Computed values

With DFT-PBE, we obtain for ZnCd2Ga2GeO8 in Cm an enthalpy of formation of -1.45 eV/atom.
With revPBE+D3(BJ), we obtain for 2H-Au(0001) surface (17.1 Å slab) a WF of 5.04 eV. When Au (phase not stated) is measured, the work function is 5.1 eV (typical value, very clean surface).
With DFT (r2SCAN), we obtain for Ca2Pd3Ge in R-3m, #166 a density of states within about 0.4 eV of the Fermi energy of 0.338 states/eV per atom.
Calculations on FeCoB2(010) surface in Pmc2_1, #26 (3.9 Å slab) with DFT-PBEsol yield a WF of 4.77 eV.
With DFT-PBEsol, we obtain for BaSrTiSnO6 in I-4, #82 a static dielectric constant ε_0 of 43.4.
Calculations on the (11-20) surface of Al3InAsSb3 in R3m (13.0 Å film) with rev-vdW-DF2 (remark: doubtful: it includes the strain energy of another functional's geometry) yield a specific surface energy of 0.92 J m-2.
Calculations on Ag substituting for Ni in NiFeSb in R3m (1 in 8) with r²SCAN+rVV10 (remark: doubtful: it includes the strain energy of another functional's geometry) yield an energy of substitution of 1.88 eV.
With DFT (r2SCAN), we obtain for the (100) surface of KAg2AsO4 in I-42m (14.7 Å film) an ionization energy of 5.45 eV.
Calculations on Ta3AsP2 in Cm, #8 with MACE-MPA-0 (machine-learned potential) yield an enthalpy of formation of -0.75 eV/atom.
Calculations on NbCo2Al in P4/mmm, #123 with PET-OMat-S (machine-learned potential) yield an elastic constant C44 of 100.3 GPa, a Poisson's ratio (Voigt–Reuss–Hill average) of 0.304, a polycrystalline longitudinal sound velocity of 6.233 km/s, a v_t (polycrystal) of 3.308 km/s and an elastic-constant Debye temperature T_D of 469.0 K.
With SevenNet-0 (machine-learned potential), we obtain for neutral v_Rh in Rh2Bi in Fm-3m, #225 (24-atom host supercell, Rh-rich regime) a ΔE_f of -0.24 eV.
With DFT-PBE, we obtain for wurtzite BN(11-20) surface (6.4 Å slab) a specific surface energy of 2.21 J m-2.
Calculations on FeB-type TiB(010) surface (7.6 Å slab) with DFT (r2SCAN) (remark: doubtful: it includes the strain energy of another functional's geometry) yield a specific surface energy of 3.30 J m-2.
Calculations on Hf3NbC4(11-20) surface in R-3m, #166 (6.5 Å slab) with DFT-PBE yield a density of states within about 0.2 eV of the Fermi energy of 0.378 states/eV per atom.
Calculations on As_Sn in ordered Sn0.125Ge0.875 in Pmm2, #25 (1 out of 4) with DFT-PBEsol (remark: doubtful) yield a density of states within about 0.4 eV of the Fermi energy of 0.131 states/eV per atom.
With DFT-PBE, we obtain for ordered Ga0.6Al0.4As(100) surface in Imm2, #44 (4.1 Å slab) an ionization energy of 5.40 eV.
With PBE0@PBE, we obtain for cotunnite-type CaF2(001) surface (3.5 Å slab) an ionization energy of 11.28 eV. When CaF2 (Fm-3m) is measured, the ionisation energy is 11.96 eV (printed as work function, Fermi energy plus half the gap).
With DFT-PBE, we obtain for NbSn2(010) surface in Fddd, #70 (4.9 Å slab) a WF of 4.09 eV.
With DFT-PBE, we obtain for VW3Ge2Si6(100) surface in C2/m, #12 (3.9 Å slab) a density of states within about 0.2 eV of the Fermi energy of 1.025 states/eV per atom.
With DFT (r2SCAN), we obtain for Zr substituting for Ti (site 3 of 3) in HfTi3Si3Ge in Pm (1 in 12) an energy of substitution of -0.29 eV.
Calculations on the (100) surface of LaNi2Ge2 in I4/mmm (4.2 Å film) with DFT-PBEsol yield a WF of 3.95 eV.
With optB86b-vdW, we obtain for a nanosheet of MoS2 an EA of 4.43 eV.
Calculations on neutral v_S (next to 3 Ti) in NbTiS4 in P-6m2, #187 (24-atom supercell, elemental reference states) with DFT (LDA) (remark: doubtful: it includes the strain energy of another functional's geometry) yield a ΔE_f of 1.35 eV.
With rigid-ion Morse (force field), we obtain for the (100) surface of TiSnO4 in I-4m2 (3.9 Å film) a specific surface energy of 1.59 J m-2.